Computed values

crystal, space group, system, theory, remark, result
Ga1 In1 O4 Zn1, R3m, "interstitial aluminum atom (Al_i), ordered model, charge +3, no free-carrier scattering, 1e20 defects/cm³, averaged over directions", r2SCAN + T-matrix and Boltzmann transport, "this method missed its lab check on dopants that give free carriers; the defect's scattering is probably a little low; the real, disordered material conducts heat much less well", phonon thermal conductivity k_ph at room temperature for a Casimir length of 20 nm 4.15 W/m-K; phonon thermal conductivity k_ph at room temperature for a Casimir length of 100 nm 6.25 W/m-K; phonon thermal conductivity k_ph at room temperature for a Casimir length of 1000 nm 9.81 W/m-K
bixbyite In2O3, -, "interstitial nickel atom (Ni_i), charge +4, no free-carrier scattering", HSE06 (partly with r2SCAN force constants) + T-matrix and Boltzmann transport, "the same calculation in r2SCAN missed its lab check on dopants that give free carriers; the defect's scattering is probably a little low; rough, as it's largely extrapolated to long waves", "lattice thermal conductivity κ_L (300 K, 1e21 defects/cm³) 3.57 W/m-K"
4H-SiC, -, "manganese on the silicon site (MnSi), 4H polytype, quasi-cubic (k) Si site, charge -1, 4 unpaired electrons, no free-carrier scattering, averaged over directions", r2SCAN + T-matrix and Boltzmann transport, "this method missed its lab check on dopants that give free carriers; the defect's scattering is probably a little low; leaves out scattering by the defect's spin or reorientation; rough, as it's largely extrapolated to long waves; rough, as its electronic state depends on the k-points; sensitive to a small gap between the defect's levels", "lattice thermal conductivity κ_L (300 K, 1e21 defects/cm³) 66.5 W/m-K"
beta-Ga2O3, C2/m, "Pb on Ga's site, octahedral Ga site, charge +1, no free-carrier scattering, 1e20 defects/cm³, axes b < c < a", PBEsol (partly with r2SCAN force constants) + T-matrix and Boltzmann transport, the same calculation in r2SCAN missed its lab check on dopants that give free carriers; the defect's scattering is probably a little low, lattice thermal conductivity along the a axis at room temperature 9.79 W/m-K; κ_L along b at room temperature 16.4 W/m-K; lattice thermal conductivity perpendicular to the ab plane at room temperature 12.5 W/m-K
Mg1 O1, -, "interstitial iron atom (Fe_i), charge +3, 5 unpaired electrons, no free-carrier scattering, 1e20 defects/cm³", PBEsol (partly with r2SCAN force constants) + T-matrix and Boltzmann transport, the same calculation in r2SCAN missed its lab check on dopants that give free carriers; the defect's scattering is probably a little low; leaves out scattering by the defect's spin or reorientation, phonon thermal conductivity at room temperature including only the defect's force-constant perturbation and not its mass 30.3 W/m-K
α-Al2O3, -, "hydrogen on the oxygen site (HO), charge -2, 1 unpaired electron, H relaxed off the site, like an interstitial beside a vacancy, no free-carrier scattering, averaged over directions", r2SCAN + T-matrix and Boltzmann transport, this method missed its lab check on dopants that give free carriers; the defect's scattering is probably a little low; leaves out scattering by the defect's spin or reorientation, "k_L (300 K, defect conc. 1e17 cm⁻³) 39.5 W/m-K; κ_L at room temperature with 1 × 10¹⁸ defects/cm³ 39.2 W/m-K; lattice thermal conductivity at room temperature for a defect concentration of 1 × 10¹⁹ cm⁻³ 36.7 W/m-K; κ_L at room temperature with 1 × 10²⁰ defects/cm³ 25.4 W/m-K; lattice thermal conductivity κ_L (300 K, 1e21 defects/cm³) 10.5 W/m-K"
baddeleyite-type HfO2, -, "chromium on the hafnium site (CrHf), charge -1, 3 unpaired electrons, no free-carrier scattering, 1e20 defects/cm³, averaged over directions", r2SCAN + T-matrix and Boltzmann transport, this method missed its lab check on dopants that give free carriers; the defect's scattering is probably a little low; leaves out scattering by the defect's spin or reorientation; the host's anharmonic force constants fit less well than usual, phonon thermal conductivity k_ph at room temperature for a Casimir length of 20 nm 4.95 W/m-K; phonon thermal conductivity k_ph at room temperature for a Casimir length of 100 nm 7.61 W/m-K; phonon thermal conductivity k_ph at room temperature for a Casimir length of 1000 nm 10.6 W/m-K
Al1 N1, -, "arsenic on the aluminum site (AsAl), charge -1, 1 unpaired electron, no free-carrier scattering, 1e20 defects/cm³", PBEsol (partly with r2SCAN force constants) + T-matrix and Boltzmann transport, "the same calculation in r2SCAN missed its lab check on dopants that give free carriers; the defect's scattering is probably a little low; leaves out scattering by the defect's spin or reorientation; from a small supercell, whose images affect the defect strongly", "κ_L (⊥ c, 300 K) 93.3 W/m-K; lattice thermal conductivity along the c axis at room temperature 94.6 W/m-K"